At the r²SCAN+rVV10 level, ThWN$_{3}$ (space group #221) shows a formation energy of -1.29 eV atom⁻¹. According to r²SCAN, Ti2Ga (space group P63/mmc) has a mass per unit volume of 5.73 g/cm³, an energy relative to competing phases of 1 meV per atom, an E$_{coh}$ of 4.52 eV atom⁻¹ and a DOS at the Fermi level of 0.98 per eV per atom. According to GGA-PBEsol, K$_{3}$BaMgSi (space group #129) has a volume of 48.8 A^3/atom. At the r²SCAN level, LiRuAs (space group #129) shows an intrinsic resistivity at 300 K of 23.3 μΩ·cm. At the r²SCAN level, 3C-SiC (space group F-43m) shows a calculated band gap E$_{g}$ of 1.71 eV. In the lab, it shows a band gap of 2.2 eV (β (cubic, diamond-type)). At the HSE level, SbOI (space group #62) shows a calculated smallest valence-to-conduction band separation at the same k-point of 1.92 eV. At the r²SCAN+rVV10 level, M'-type LuTaO$_{4}$ shows a formation energy of -3.58 eV atom⁻¹. At the r²SCAN, for the best-conducting or the mean polarisation level, ScPt$_{2}$Sn (space group #225) (remark: above a zero of ε1 at 2.37 eV that is too damped to count) shows a lowest plasmon energy for the most conductive or the average polarisation of 13.33 eV. At the r²SCAN+rVV10 level, LiBaSb (space group #194) shows a max(⟨m$_{e}$*⟩, ⟨m$_{h}$*⟩) of 0.43 m₀. At the r²SCAN level, Cu$_{3}$Be$_{4}$As (space group #229) shows a net magnetic moment μ of 0.00 μB/atom. At the r²SCAN level, Ba$_{7}$B$_{16}$O$_{31}$ (space group #5) shows a mass per unit volume of 3.63 g/cm³ and an E$_{coh}$ of 6.58 eV atom⁻¹. At the r²SCAN level, SrGaN (space group #129) shows an E$_{p}$,mid/E$_{p}$,max of the three principal plasma energies of 1, an average interband ε$_{2}$ from 800 to 2500 nm of 8.6, an average 700–1350 nm optical absorption per particle volume for a small spherical nanoparticle in water of 8.6 μm² per μm³ and an average 400–700 nm optical absorption per particle volume for a small spherical nanoparticle in water of 23.4 μm² per μm³. According to r²SCAN+U, Li$_{6}$NiCo$_{2}$O$_{6}$F$_{3}$ (space group #2) has a volume of 8.0 A^3/atom. According to r²SCAN+D4, alpha-AlAsO$_{4}$ has a formation energy of -2.21 eV atom⁻¹. In the lab, AlAsO4 (P3121) shows a formation enthalpy of -1431.1 kJ/mol (298.15 K). According to a learned potential, harmonic, on a structure that the potential relaxed and DFT didn't, WO$_{3}$ (space group #183) has a MLIP-predicted lowest ω$_{opt}$(Γ) (< 0 if imaginary) of -138 cm^-1, a lowest cell-doubling zone-boundary phonon frequency (MLIP, imaginary modes shown as negative) of -107 cm^-1, a largest imaginary phonon frequency from a machine-learning potential (given as negative, 0 if none) of -138 cm^-1 and a highest phonon frequency from a machine-learned interatomic potential of 1063 cm^-1. At the Slack's formula on r²SCAN's elastic constants level, NaTaN$_{2}$ (space group #166) shows a κ$_{lat}$ at 300 K from Slack's equation of 41.3 W/mK. At the r²SCAN level, TaO$_{2}$(OCN) (space group #4) (remark: without LO-TO splitting) shows a highest phonon wavenumber at q = 0 (without LO–TO splitting) of 2367 cm^-1. At the r²SCAN level, LiAl(SO$_{4}$)$_{2}$ (space group #12) shows a clamped-ion dielectric permittivity ε(∞) of 2.51, a min. optical phonon freq. of 65 cm^-1 and a frequency of the highest optical mode at the Γ point (LO–TO splitting included) of 1351 cm^-1. According to r²SCAN, LiPt$_{2}$In$_{4}$ (space group #123) has a volume of 19.4 A^3/atom. At the HSE level, Ca$_{3}$Cu$_{2}$S$_{2}$F$_{4}$ (space group #166) shows a calculated band gap E$_{g}$ of 3.04 eV. According to r²SCAN, KAg$_{2}$P$_{4}$ (space group #139) has a mass per unit volume of 4.03 g/cm³, an energy relative to competing phases of 92 meV per atom, an E$_{coh}$ of 3.05 eV atom⁻¹ and a DOS at the Fermi level of 0.22 per eV per atom. According to r²SCAN, RbMoO$_{3}$F (space group #4) has a net magnetic moment μ of 0.00 μB/atom. According to r²SCAN, In4Ge5Se4Br2 (space group R-3m) has a formation energy of -0.47 eV atom⁻¹. According to r²SCAN, CaTc$_{4}$P$_{2}$ (space group #65) has a lowest Drude plasma frequency in any crystal direction of 2.28 eV, a maximum directional plasma frequency ω$_{p}$,max of 4.30 eV, a root-mean-square Fermi speed ⟨v_F²⟩^(1/2) of 3.76 10⁵ m/s, a ρ × λ of 15.4 10⁻¹⁶ Ω m², a best-axis resistivity scaling figure of merit ρ$_{0}$ × λ of 10.6 10⁻¹⁶ Ω m² and a ρλ along the worst axis of 37.4 10⁻¹⁶ Ω m². At the r²SCAN+rVV10, averaged at 300 K level, ordered CrSeBr$_{0.5}$Cl$_{0.5}$ (space group #25) shows an average effective mass of holes of 0.40 m₀. According to r²SCAN, VFeP (space group #62) has a formation energy of -0.71 eV atom⁻¹. At the r²SCAN+rVV10 level, Cs$_{2}$SiOS$_{2}$ (space group #12) shows a volume of 29.7 A^3/atom. According to r²SCAN, BaSiO$_{3}$ (space group #36) has a mass per unit volume of 4.39 g/cm³, an energy relative to competing phases of 23 meV per atom and an E$_{coh}$ of 6.27 eV atom⁻¹. As measured, BaSiO3 (monoclinic) has a density of 4.4 g/cm³. According to GGA-PBEsol, ScRhH (space group #123) has a volume of 11.8 A^3/atom. At the r²SCAN+rVV10 level, SnI$_{2}$ (space group #12) shows a conduction-band density of states effective mass of 0.452 m₀, a m*$_{e}$ along the lightest axis of 0.26 m₀, an electron effective mass in the heaviest direction of 0.831 m₀, an interband spacing to the next-higher band at the electron band edge of 0.52 eV, a hole DOS mass of 1.077 m₀ and a smallest principal effective mass of holes of 0.512 m₀. At the GGA-PBE level, TiFeSb (space group F-43m) shows a formation energy of -0.36 eV atom⁻¹. At the r²SCAN level, Rb$_{2}$LiRhBr$_{6}$ (space group #164) shows a clamped-ion dielectric permittivity ε(∞) of 3.61.